{"formula": "wurtzite CdSe", "case": "(10-10) surface, d_slab = 3.8 Å", "xc": "r2SCAN", "electron affinity (EA) [eV]": 3.78, "observed": "CdSe (hexagonal, P63mc): electron affinity 4.95 eV"}
{"formula": "PbSnSSe", "sg": "R3m", "case": "(11-20) surface, d_slab = 6.3 Å", "xc": "vdW-DF-cx", "electron affinity (EA) [eV]": 3.87}
{"formula": "Sb2Se2Te", "sg": "R3m", "case": "sheet, 2 layers", "xc": "r2SCAN+D3(BJ)", "remark": "doubtful", "electron affinity (EA) [eV]": 5.12}
{"formula": "SnGe2", "sg": "C2/m", "case": "(001) surface, 5.4 Å thick hydrogen-passivated film", "xc": "LDA", "electron affinity (EA) [eV]": 3.53}
{"formula": "Tl2O", "case": "free-standing 2D crystal", "xc": "PBEsol", "electron affinity (EA) [eV]": 4.10}
{"formula": "GaAl3N4", "sg": "Cm", "case": "(010) surface, 4.7 Å film", "xc": "HSE06@PBE", "electron affinity (EA) [eV]": 3.23}
{"formula": "ZnSnAs2", "sg": "P3m1", "case": "(11-20) surface, d_slab = 6.3 Å", "xc": "HSEsol", "electron affinity (EA) [eV]": 5.06}
{"formula": "MgGeN2", "sg": "P3m1", "case": "(11-20) surface, 4.9 Å film", "xc": "PBE+D3(BJ)", "electron affinity (EA) [eV]": 4.18}
{"formula": "cubic CsO4Cl", "case": "(001) surface, d_slab = 8.1 Å", "xc": "r2SCAN", "electron affinity (EA) [eV]": 1.05}
{"formula": "InGa3S4", "case": "free-standing 2D crystal", "xc": "PBE", "remark": "doubtful", "electron affinity (EA) [eV]": 3.84}
{"formula": "Cd5S3SeTe", "sg": "R3m", "case": "(11-20) surface, 8.5 Å film", "xc": "PBEsol", "electron affinity (EA) [eV]": 4.26}
{"formula": "HfSiC2", "sg": "P3m1", "case": "(11-20) surface, 8.3 Å film", "xc": "HSE06@PBE", "electron affinity (EA) [eV]": 2.62}